Computed values

compound; space group; case; theory; remark; ionization energy [eV]
orthorhombic Cd2MgSSe2 (010) surface; Cmc2_1; 7.3 Å slab; r2SCAN; -; 6.2
orthorhombic Zn2Cd3Se2Te3 (010) surface; Imm2; 8.7 Å slab; PBEsol; -; 5.2
monoclinic Zn2SnRb2Te4 (010) surface; C2/m; 4.4 Å slab; HISS+SOC; -; 4.8
monoclinic CdPb5S6 (010) surface; C2/m; 18.5 Å slab; BEEF-vdW; -; 4.7
Ag2HfCl6; P-31m; sheet, 4 layers; mTASK; doubtful: the cell may not be fully relaxed; 7.0
trigonal CoCl3 (cobalt(III) chloride); P-31m; freestanding sheet, number of layers: 4; r2SCAN; -; 7.1
tetragonal PdTeI (001) surface; P4_2/mmc; 11.2 Å slab; r2SCAN; -; 5.5
tetragonal ZnHgTe2 (110) surface; I-42d; 6.7 Å slab; HSE12s; -; 5.6
rhombohedral Zn2Be2MgS5 (11-20) surface; R3m; 7.3 Å slab; r2SCAN; -; 6.5
PtAcI; -; bromine incorporated on the iodine sublattice in a sheet, x_Br = 25%; HSE12; doubtful; 5.0
β-lead dioxide (110) surface; P4_2/mnm; 14.1 Å slab; HSE06; -; 8.4
monoclinic Pt2ZrS2Se4; Cm; freestanding sheet, number of layers: 4; sX-LDA; doubtful; 6.1
trigonal CuLaS2 (11-20) surface; P3m1; 6.1 Å slab; PBEsol; -; 4.1
rhombohedral Al3InP3Sb (11-20) surface; R3m; 8.1 Å slab; r2SCAN+D3(BJ); -; 5.4
monoclinic In3BAs2Sb2 (010) surface; Cm; 4.2 Å slab; PBEsol; -; 4.9
monoclinic SnSrS2 (010) surface; P2_1/m; 10.4 Å slab; vdW-DF2; -; 4.2
monoclinic K5H3F2 (110) surface; C2/m; 14.6 Å slab; HSE06; -; 4.1
orthorhombic MgCa2O3 (010) surface; Immm; 11.6 Å slab; HSE03; -; 5.0
monoclinic W2S2SeTe; Cm; freestanding sheet, number of layers: 2; rev-vdW-DF2; doubtful; 6.0
tetragonal AcOCl (actinium oxychloride); P4/nmm; (100) surface, 8.4 Å slab; r2SCAN; -; 5.5
tetragonal RbCaCl3 (rubidium calcium chloride); I4/mcm; (100) surface, 3.7 Å slab; r2SCAN; -; 7.0
RbScO2; I-42d; (110) surface, 8.4 Å film; PBEsol; -; 4.3
cubic AlCuCoTa (110) surface; F-43m; 4.2 Å slab; HISS+SOC; -; 4.8
orthorhombic Al2InNP2 (100) surface; Imm2; 7.5 Å slab; HSE06; -; 6.1